Calculated properties

When the reaction N2H4* → 2 NH2* on Mo(110) precovered with 12.5 NH per nm² (1.12 nm² cell) is calculated with harmonic transition-state theory on rev-vdW-DF2 (remark: this method missed its lab check on clean surfaces' barriers; the barrier may be too high, as the path starts above the reactants' lowest state), the log10 of the forward rate constant in s⁻¹ (200 °C) is 2.0, the log10 of the forward rate constant in s⁻¹ (300 °C) is 3.8, the log10 of the forward rate constant in s⁻¹ (400 °C) is 5.1, the log10 of the backward rate constant in s⁻¹ (300 °C, per site at unit coverages) is -16.8 and the log10 of the reaction probability per collision from the gas (300 °C, if the layer doesn't block it) is -7.0. When the reaction cyclo[CCHCH(O)CHCHCH]* + O* → cyclo[CCCH(O)CHCHCH]* + OH* on Ir(211) is calculated with harmonic transition-state theory on RPBE//rev-vdW-DF2, the log10 of the forward rate constant in s⁻¹ (200 °C, per site at unit coverages) is -3.9, the log10 of the forward rate constant in s⁻¹ (300 °C, per site at unit coverages) is -0.9, the log10 of the forward rate constant in s⁻¹ (400 °C, per site at unit coverages) is 1.2 and the log10 of the backward rate constant in s⁻¹ (300 °C, per site at unit coverages) is 0.1.